Computed values

1. Mg₂Cd₃Se₂Te₃ in Imm2, pressurized to 2 GPa: GGA-PBEsol lowest optical phonon at the zone centre (negative if imaginary) 26.08 cm⁻¹
2. PtTeI2 in P21/m: SCAN+rVV10 theoretical smallest direct gap 0.955 eV
3. Ag₂SnSTe₂ in Cmc2₁: GGA-PBEsol energy of formation -0.1 eV/atom
4. Ge₄Si₃C in Pm, -3.6% biaxial strain parallel to (100): PET-OMat-S (machine-learned potential) energy relative to the unstrained cell 28.52 meV/atom, mean in-plane stress, positive in tension -6.930 GPa